Calculated properties

Calculations on Zn and Sn co-doped wurtzite GaN (16.7% and 16.7% of cation sites, respectively) (zero stress, one Ga32Zn8Sn8N48 SQS supercell, coherent switching path through the planar layered-hexagonal structure) with r2SCAN meta-GGA (remark: not checked against measurements) yield a polarization reversal barrier of 393.9 meV per formula unit, a relative energy of the reversed state (initial state = 0, dopants not redistributed) of -2.7 meV per formula unit and a P_s = ΔP/2 along the c axis of 127.8 μC cm⁻².
Calculations on the O atom (of those within 4 Å) whose 1s level changes most at an O vacancy (charge 0) in a-InGaZnO (In:Ga:Zn = 1:1:4) with HSE06 on r2SCAN geometries (remark: such values missed their lab check; a learned potential made the glass; some sites may ionize in a larger cell; some sites include a lasting rearrangement of the glass) yield a ¹⁷O NMR quadrupolar coupling magnitude abs(C_Q), averaged over 25 sites of 2.99 MHz, a 25-site minimum of the magnitude of C_Q = eQV_zz/h for O-17 of 1.04 MHz, a largest absolute ¹⁷O quadrupole coupling constant C_Q among 25 sites of 5.67 MHz, a 1σ variation over 25 sites in the unsigned ¹⁷O NMR quadrupolar coupling C_Q of 1.23 MHz, a mean magnitude of the ¹⁷O quadrupolar coupling constant C_Q over the 5 sites coordinated by 1 Ga and 3 Zn of 2.36 MHz and a mean magnitude of the ¹⁷O quadrupolar coupling constant C_Q over the 3 sites coordinated by 2 In and 2 Zn of 2.66 MHz.
Calculations on an As dangling bond (backed by one Al, one Ga and one In) with added OH (charge -2; 0.1 Å into the In0.5Ga0.5As from the interface; nearest its centre are H at 1.2 Å, O at 1.3 Å and Al at 1.6 Å) in a stack of Al2O3/In0.5Ga0.5As(001) stack (As-terminated substrate) with PBEsol on HSE06 geometries (remark: atoms' shifts narrowly missed their lab check; one small model of the interface; the alloy is an ordered stand-in; the passivant doesn't stay bonded at the defect; the defect has rebonded away from its first site) yield a defect-induced initial-state Al 2p core-level shift for one atom 3.2 Å from the defect center of -0.37 eV, a defect-induced initial-state O 1s core-level shift for one atom 3.5 Å from the defect center of -0.53 eV, a defect-induced initial-state Al 2p core-level shift for one atom 3.6 Å from the defect center of -0.47 eV, a defect-induced initial-state As 3d core-level shift for one atom 3.7 Å from the defect center of -0.27 eV, a defect-induced initial-state In 3d core-level shift for one atom 3.7 Å from the defect center of -0.21 eV and a mean initial-state Al 2p core-electron binding energy shift (ΔCEBE) induced by the defect on 2 atoms lying 3.8 Å from its centre of -0.32 eV.
With harmonic transition-state theory on RPBE//rev-vdW-DF2, we obtain for the reaction IrCp(CO)2* → Ir(CO)2* + (Cp)* on Ir(111) (remark: an adsorbate's ring lies on the surface, and has nearly left its metal) a log10 k_fwd (s⁻¹) at 200 °C of 8.7, a log10 k_fwd (s⁻¹) at 300 °C of 9.5 and a log10 k_fwd (s⁻¹) at 400 °C of 10.0.
Calculations on a bilayer of GaSe-type In2SSe (S-In-In-Se from the bottom) on InSe in AbbA CbbC stacking (bottom-up stacking notation, uppercase anions, strained into a commensurate 1×1 cell) with HSE06-D3(BJ) on r2SCAN+rVV10 geometries (remark: not checked against measurements; sensitive to the layer spacing, which this method didn't relax) yield a relative stacking energy (reference: AbbA BaaB) of -7.22 meV per unit cell.
Calculations on an O atom (bonded to 3 In at 2.06 to 2.14 Å) (the lower in coupling of 2 such) in amorphous In2O3 (a-In2O3) (quenched structure 6, no defects) with LAK on r2SCAN geometries (remark: such values missed their lab check; a learned potential made the glass) yield a ¹⁷O C_Q of 3.78 MHz.
Calculations on AlEt3 adsorbed on bare monoclinic HfO2(001) (coverage 0.95 per nm², reacted: split into AlC4H10 (on Hf and O) and C2H5 (on Hf), 1 Al-C bond opened) with rev-vdW-DF2//r2SCAN+rVV10 (remark: not checked against measurements; counts from the monomer, though the vapour can be largely dimers; the surface is metastable, as it has a lower form; other products may be lower) yield a reaction energy for chemisorption from the gas, with reaction at the surface (negative = exothermic) of -3.05 eV.
With a mean-field microkinetic model on RPBE//rev-vdW-DF2 (worse than guessing on published processes), we obtain for a thermal (non-plasma) ALD process for NiAl on Al-terminated NiAl(100) with sequential allyl(cyclopentadienyl)nickel, Al(CH3)3 and H2 exposures (doses: 10 Pa for 2 s then 100 Pa for 10 s then 100 Pa for 10 s, with 5 s purges) (remark: this model missed its lab check; growth from the precursor alone may be false; the precursor already loosens a ligand as it lands; the model has no sink for the precursor's carbon, so any that stays limits growth; saturation is unsure, as dense layers rebuild the surface; no growth of NiAl, with solid C favoured; that may be false, as this functional puts deposition too far uphill; not yet steady) a net growth per cycle (GPC) of Al at 200 °C of 0.016 atoms/nm² and a net growth per cycle (GPC) of Ni at 200 °C of 0.011 atoms/nm².
Calculations on the reaction Hf(N(CH3)2)4(NH3)* → Hf(N(CH3)2)4(NH2)* + H* on Hf/N-terminated HfN(100) with harmonic transition-state theory on RPBE//rev-vdW-DF2 (remark: further bonds break past the saddle) yield a log10 k_fwd (s⁻¹) at 200 °C of -2.5, a log10 k_fwd (s⁻¹) at 300 °C of 0.2, a log10 k_fwd (s⁻¹) at 400 °C of 2.1 and a log10 k_b (s⁻¹ per site, unit coverages) at 300 °C of -18.1.
Calculations on a N–S defect pair (N_O–S_O) in monoclinic gallium oxide (charge 0, spin 1/2, on the O site with 3 Ga at a mean 1.91 Å and the O site with 3 Ga at a mean 1.87 Å, about C1 symmetry, nucleus: O with 3 Ga at 1.85 to 1.97 Å, 2.64 Å from the atom with the most spin) with HSE06 hybrid DFT (remark: this charge is never the stable one) yield an integrated p spin density inside the atomic PAW sphere of 0.050 electrons.
With BEEF-vdW on rev-vdW-DF2 geometries, we obtain for an ordered monolayer of the silanetriol C12H25F3O3Si (O-H* + R-Si(OH)3 → O-Si(OH)2R* + H2O, R = 12,12,12-trifluorododecyl) on hexagonal 4H-SiC(0001) with one OH per top-layer Si (remark: this kind of calculation missed its lab check; on the hexagonally stacked one of this polytype's two terraces; the silanes aren't cross-linked) a SAM packing density with the lowest energy per adsorbate (3.49 vs 4.07 vs 4.88) of 3.49 molecules/nm².
Calculations on the etch step *GaF + F2(g) → *GaF-F + F (on 1 As), where F is shared with Ga (F2 splitting its F-F bond; once the site has reacted with 1 F2) on clean (110) facet of GaAs (cell area 1.35 nm²) with rev-vdW-DF2//r2SCAN+rVV10 (remark: not checked against measurements; a barrierless path may exist; a higher saddle may lie on the way; a lower path may exist; the molecule first splits at other atoms; the saddle covers only a later part of the step) yield an activation energy barrier with the start of the path taken as zero of 0.35 eV and a TS energy relative to isolated reactants of -5.22 eV.